At the DFT-LDA level, strontium magnesium phosphide (SrMg2P2) in I4/mmm, #139 (remark: doubtful: it includes the strain energy of another functional's geometry) shows a formation energy of -0.88 eV/atom.